{"formula": "GaZnZr₄", "sg": "#124", "case": "neutral Zr vacancy, supercell size: 24 atoms", "xc": "HSE", "DOS within ~0.4 eV of EF [states/eV per atom]": 0.808}
{"formula": "Cu₂Ir₅", "sg": "#71", "xc": "HSE12", "DOS within ~0.4 eV of EF [states/eV per atom]": 0.617}